DFT results

Task: estimate the LDA result for the Si_As defect (site 1 of 2) in Al3PAs2 (P63mc, #186) (1 in 16) (remark: doubtful: it includes the strain energy of another functional's geometry).
Answer: substitutional energy 2.1 eV